Computed values

With DFT (r2SCAN), we obtain for the substitutional In-Rh pair (both on Ag sites) in metallic silver (Ag) [Fm3̄m] (supercell size: 108 sites) an In–Rh interatomic distance (most energetically favourable geometry identified) of 2.74 angstrom.
With DFT (r2SCAN), we obtain for an O vacancy near the interface of a-Al₂O₃ on In₂O₃(001) in the bixbyite (Ia-3) structure (1.9 Å from interface 1 in a-Al₂O₃, coordinated by 3 Al) (remark: one site in one model; one charge is only metastable; includes a wider rearrangement of the stack; not converged with the cell's size; a lower structure may be missing; the same calculation in HSE06 missed its lab check) an ε(+2/0) above E_V of bixbyite In₂O₃ of 3.59 eV.
Calculations on an In atom (bonded to 6 O; 3.46 Å from the defect) at an O vacancy (charge 0; the missing O was bonded to 1 Ga and 3 Zn; nearest metals Zn at 1.5 Å, Zn at 1.6 Å, Zn at 1.6 Å, Ga at 2.7 Å and In at 3.5 Å) in a-In–Ga–Zn–O with cation ratio In:Ga:Zn = 1:2:1 with HSE06 on r²SCAN geometries (remark: such values missed their lab check, which had only other elements; a learned potential made the glass; the sign means little, as η is near 1) yield a C_Q(¹¹⁵In) of -103 MHz.
Calculations on a carbon interstitial (Cᵢ) in alpha-quartz germanium(IV) oxide (in the lowest-energy configuration along its migration path) with DFT (r2SCAN) (remark: a rival form or path lies close; not checked against measurements) yield a lowest eigenvalue of the elastic dipole tensor in charge state 0 (positive for lattice expansion) of 0.7 eV, a P_2 (q = 0), elastic dipole tensor eigenvalue with P_1 ≤ P_2 ≤ P_3 (positive for expansion) of 5.4 eV and a highest principal component of the elastic dipole tensor, P_max (charge state 0, positive for expansion of the host) of 7.6 eV.
Calculations on the CH₂CO* + O* → CHCO* + OH* step on the (111) surface of Ir with harmonic transition-state theory on RPBE//rev-vdW-DF2 yield a log₁₀(k_1/s⁻¹), forward step, per site with θ = 1 for each adsorbed reactant, T = 200 °C of 3.8, a log₁₀(k_1/s⁻¹), forward step, per site with θ = 1 for each adsorbed reactant, T = 300 °C of 5.5, a log₁₀(k_1/s⁻¹), forward step, per site with θ = 1 for each adsorbed reactant, T = 400 °C of 6.8 and a log₁₀(k_−1/s⁻¹), reverse step, per site with θ = 1 for each reacting adsorbate, T = 300 °C of 3.2.
Calculations on BaTiO3 [P4mm] (tetragonal perovskite structure, in shear on (010) along [100], other stresses relaxed) with DFT (r2SCAN) (remark: in r2SCAN the structure is unstable, or nearly so, even before it's strained; past the peak, where the crystal may have given way) yield a volumetric strain at a shear strain of 23.2% of 11.6 %.
Calculations on a 2-atom Ag cluster on bare MgO(100) (lowest heaped or upright form) with r²SCAN+rVV10 yield a smallest Ag-Ag separation within the cluster of 2.52 angstrom, a closest contact with a surface O atom of 2.21 angstrom, a net atomic charge summed over the cluster, Bader method of -0.17 e, a net Hirshfeld spin moment of the cluster of 0.0 Bohr magnetons and a cluster–substrate binding energy excluding the relaxation of the detached cluster (positive = bound) of 1.14 eV.
With DFT (r2SCAN), we obtain for A15 GeMo₃ (r2SCAN-relaxed structure) a ρ₀ × λ, isotropic constant electron mean free path of 9.42 ×10⁻¹⁶ Ω m².
Calculations on the reaction Si-Si + HF → Si-F + H-Si of one molecule with one Si-Si bond in a-SiOₓ (x = 1.75, Si₄₀O₇₀ model) (at one 2.35 Å bond picked for a low product, with the attacked Si bonded to 3 O and 1 Si, and the leaving Si to 3 O and 1 Si at angles of 106°, 111° and 113° to the bond, before the molecule comes) with r²SCAN+rVV10 (remark: the glass is a bond-switching model) yield a partial charge of the attacked silicon from Bader analysis of 2.36 e and a Bader charge q(Si) of the leaving atom of 2.55 e.
Calculations on a single layer of SnS-type SnTe (biaxial strain: -4%, starting geometry for relaxation: polar) with HSE06 on r²SCAN+rVV10 geometries (remark: not checked against measurements; it has no polar well) yield a calculated band-gap energy of 0.47 eV.
Calculations on the reaction GaH₂(AsH₃)(g) → GaH(AsH₃)(g) + H(g) with ωB97M-V//ωB97X-D3(BJ) (remark: not checked against measurements) yield a bond dissociation energy at 0 K of 1.76 eV.
Calculations on the aqueous cleavage of the As-O bond of As(OH)2-OAs(OH)2 (a cluster model of the native oxide of a III-V compound of As) by water (+3 explicit H2O, pure H2O, associative) with LC-ωPBE-D3(BJ)/SMD//B3LYP-D4 (remark: this method missed its lab check; in ωB97M-V/SMD it lies below a neighboring minimum, so is no barrier from that side) yield a Gibbs free energy of the first transition state (As-O bond formation) relative to the separated reactants at 25 °C of 83.1 kJ mol⁻¹.
Calculations on the dissociation of gaseous MgH(NH₂)⁻ into MgH⁻ and NH₂ with ωB97M-V//ωB97X-D3(BJ) (remark: not checked against measurements; the ion is at best metastable) yield a ΔE of dissociation at 0 K of 2.83 eV.
With LC-ωPBE-D3(BJ)/SMD//B3LYP-D4 with no outer waters, we obtain for the aqueous conversion of [Ta(H2PO2)(OH)4(H2O)] (octahedral, singlet, ligand bound by 1 O) to [TaO(H2PO2)(OH)2(H2O)] (square pyramidal, singlet, ligand bound by 1 O) (balanced by liquid water; ligand, in any protonation state: hypophosphite) (remark: not checked against measurements) a ΔG° at 25 °C of 25.8 kJ mol⁻¹.
Calculations on Me2AlCl on bare Cu₂O(111) (molecular adsorbate, areal density 0.81 nm⁻²) with HSE06-D3//r²SCAN+rVV10 (remark: not checked against measurements; counts from the monomer, though the vapour can be largely dimers; the surface is metastable, as it has a lower form; at best metastable, as a reacted form is lower in r2SCAN+rVV10) yield a binding energy to the surface (negative if bound) of -3.25 eV.
Calculations on an In atom (bonded to 5 O at 2.06 to 2.27 Å) in a-InGaZnO₄ cooled at a rate of 270 × 10¹² K/s (no defects, quench #2) with LAK on r²SCAN geometries (remark: such values missed their lab check, which had only other elements; a learned potential made the glass) yield a C_Q(¹¹⁵In) of 412 MHz.
Calculations on the Ca + Ir system (two neutral atoms in free space) (lowest state identified, atoms colliding head-on, vs. initial relative kinetic energy) with scalar-relativistic r²SCAN (remark: not checked against measurements) yield an internuclear separation at closest approach for E = 300 eV of 0.846 angstrom, an internuclear separation at closest approach for E = 1000 eV of 0.623 angstrom and an internuclear separation at closest approach for E = 3000 eV of 0.4421 angstrom.
With ωB97M-V/SMD//B3LYP-D4, we obtain for the intermediate in the aqueous oxidation of the Ge-H bond of GeH(GeH3)F-H (a cluster model of germanium) by H2O2 (3 further explicit waters, etchant at 1 mol/L, multistep oxidation; at this point: adduct) a Ge–H(leaving group) Wiberg bond index of 0.94, a partial charge on the central Ge from IAO population analysis of 0.70 e, an intrinsic atomic orbital (IAO) charge of the departing hydrogen of -0.10 e and a new-bond Ge–O Wiberg index of 0.45.
Calculations on restructured pre-fluorinated wurtzite ZnO(101̄0) carrying F, following adsorption of 6.0 HF nm⁻² (periodic surface cell, 1.34 nm² in area) with r²SCAN+rVV10 (remark: a rebuilt layer, which a real surface needn't reach; from a provisional projection) yield an avg. ICOHP (O–Zn back bonds, intact), before modification, surface O binding 1 added H of -2.09 eV and a final-state average ICOHP of the unbroken back bonds to Zn of surface O atoms having 1 added H neighbors of -1.83 eV.
With optB88-vdW//rev-vdW-DF2, we obtain for the reaction CH2C(CH2)O* → CH2C(CH)O* + H* on Ru(10-15) (remark: the same calculation in rev-vdW-DF2 missed its lab check) a forward activation barrier from the adsorbed reactant of 0.75 eV.
With HSE06 ΔSCF, we obtain for an O atom (bonded to 2 Hf at 1.96 to 2.14 Å, 1 Ga at 2.30 Å and 1 In at 2.44 Å; 0.3 Å into the amorphous InGa3Zn2O8 from the interface) in a stack of HfO₂ on InGa₃Zn₂O₈ (both amorphous) (remark: atoms' shifts narrowly missed their lab check; one small model of the interface) an O 1s binding energy shift relative to the average inside the amorphous InGa₃Zn₂O₈ of -0.98 eV.
Calculations on an H atom (neighbours Ga at 1.57 Å (which has 3 O), Ga at 2.08 Å (4 O); nearest O at 2.53 and 2.67 Å) at an O vacancy holding one H (charge 0; as H on metal; the missing O was bonded to 3 Ga; nearest metals Ga at 1.7 Å, Ga at 2.2 Å, Ga at 2.4 Å, Ga at 3.1 Å and Zn at 3.5 Å) in Ga-Zn-O in the amorphous phase (Ga:Zn at. ratio 5:1) with LAK on r²SCAN geometries (remark: not checked against measurements; a learned potential made the glass; this form is never the stable one in HSE06) yield an isotropic part of the ¹H hyperfine tensor of 126 MHz, a ¹H hyperfine interaction along the principal axis of weakest coupling of 121 MHz, a principal value of A(¹H) with the second-largest magnitude of 123 MHz and a largest-magnitude principal value of the ¹H hyperfine tensor of 135 MHz.
With CCSD(T)//ωB97X-D3(BJ), we obtain for the gas-phase dissociative ionization e⁻ + GeCl2(NH2) → GeCl2⁺ + NH2 + 2 e⁻ (remark: not checked against measurements) a 0 K thermochemical threshold energy of 11.78 eV.
With r²SCAN-D4//PBE0-D3(BJ), we obtain for the gas-phase reaction Sn(hfac)2 + H2O → Sn(OH)(hfac) + Hhfac (hfac: hexafluoroacetylacetonato) (remark: not checked against measurements) a reaction enthalpy ΔH_r at T = 298 K of 58.5 kJ mol⁻¹.
Calculations on an O atom (bonded to 2 In, 1 Ga and 1 Zn; 3.62 Å from the defect) at interstitial H (charge -1; as a hydroxyl; nearest metals Zn at 2.5 Å, Ga at 2.5 Å, In at 2.8 Å, Zn at 2.8 Å and In at 3.0 Å) in a-In–Ga–Zn–O with cation ratio In:Ga:Zn = 2:2:1 with LAK on r²SCAN geometries (remark: such values missed their lab check; a learned potential made the glass; metals trap two of the electrons, and in HSE06 such forms are almost never as stable as charge +1) yield a ¹⁷O QCC (C_Q) of 5.29 MHz.
With DFT (PBEsol), we obtain for a free-standing 0.66 nm diameter [110] nanowire of CoAl [Pm-3m] (12 atoms per repeat, as Al6Co6) a DOS at E_F of 0.814 states/(eV atom).
Calculations on an adlayer of atomic Mo on Mo/N-terminated β-Mo2N(001) (slab area 1.08 × 10⁻¹⁴ cm² per cell) with r²SCAN+rVV10//rev-vdW-DF2 (remark: not checked against measurements; the surface itself rearranges; at best metastable in rev-vdW-DF2; lies above a mixture of thinner and denser layers in rev-vdW-DF2) yield an average formation energy per adsorbate at a coverage of 9.3 nm⁻², relative to bulk Mo of 1.04 eV.
With r²SCAN+rVV10//rev-vdW-DF2, we obtain for SiH₂OC(CH₃)(CHC(CH₃)(O))* → SiHOC(CH₃)(CHC(CH₃)(O))* + H* on the Si-terminated PtSi(011) surface (b < a < c) (remark: the same calculation in rev-vdW-DF2 missed its lab check; an earlier saddle may be higher; no saddle was found on the path; the top lies below the separated reactants or products) an activation energy along the proposed path, from the adsorbed reactant of -0.10 eV.
With r²SCAN+rVV10, we obtain for one Cl2 molecule in hydrogenated amorphous carbon (a-C:H) with 36% H (modelled as C96H54) (at one cell's lowest site, centred 1.66 Å from the nearest atom of the undisturbed glass, closest contact Cl to H 1.93 Å, at rest) (remark: the glass is a bond-switching model; for the intact gas, which may also react with the glass) a maximum guest harmonic frequency in the frozen-host approximation of 500 cm⁻¹, a harmonic wavenumber ν̃ of the 2nd highest guest mode in a rigid glass matrix of 360 cm⁻¹, an ω_harm of the guest (3rd highest mode, fixed host) of 240 cm⁻¹, a rigid-host harmonic frequency ω of guest mode 4 (in descending order of frequency) of 220 cm⁻¹, a rigid-host harmonic frequency ω of guest mode 5 (in descending order of frequency) of 190 cm⁻¹ and a rigid-host harmonic frequency ω of guest mode 6 (in descending order of frequency) of 140 cm⁻¹.
With HSE06 on r²SCAN geometries, we obtain for Al_Ge at the 90° Shockley partial in germanium (Ge) [Fd3̄m] (Burgers vector 1/6⟨112⟩, line along ⟨110⟩, glide plane (111), core structure: glide set, with the double-period reconstruction, one defect per 16.1 Å of line) (remark: not checked against measurements; an electronic state is unsure) an equilibrium charge state q at the dislocation core for E_F = E_VBM + E_g/2 of -1 e and a most stable charge state in the bulk with the Fermi level at mid-gap of -1 e.
Calculations on the decomposition of surface-bound CH₂NH₂ to surface-bound CH₂ and NH₂ on silicon-terminated tetragonal MoSi₂(112) with rev-vdW-DF2 (remark: this method missed its lab check) yield a forward activation barrier from the adsorbed reactant of 1.01 eV.
Calculations on the etch step (*Si)(*SiH)2SiH + HF(g) + NH3(g) → (*Si)(*SiH)2SiF + H2(g) + NH3(g) (HF replacing H, with NH3 as the proton's relay) on Si(110):H (1 H per top Si) (simulation box with 1.25 nm² in-plane area) with transition-state theory on RPBE//r²SCAN+rVV10 (remark: r2SCAN+rVV10 missed its lab check on barriers) yield a log₁₀ of the surface reaction rate constant k (s⁻¹) from the adsorbed state at 25 °C of -7.8, a log₁₀ of the surface reaction rate constant k (s⁻¹) from the adsorbed state at 250 °C of 0.1 and a log₁₀ of the surface reaction rate constant k (s⁻¹) from the adsorbed state at 600 °C of 4.3.